fcc Fe by WC (remark: not the ground state) -> net magnetic moment μ 0.9 μB per atom [experiment: Fe (fcc, Fm-3m): saturation moment per atom 2.5 μB (film, metastable fcc, epitaxial, high-spin, lattice constant 3.65 A)]
CoPdSbAs (space group Pmm2) by r2SCAN (remark: doubtful: two programs disagree under PBEsol) -> lattice constant a 3.777 Å, cell parameter along the b axis 5.372 Å, unit cell dimension c 6.702 Å
In2Ga2AlN5 (space group I-4m2) by r2SCAN -> theoretical band gap Eg 0.9 eV
CoCl2, nanosheet by LDA -> net magnetic moment μ 1.0 μB per atom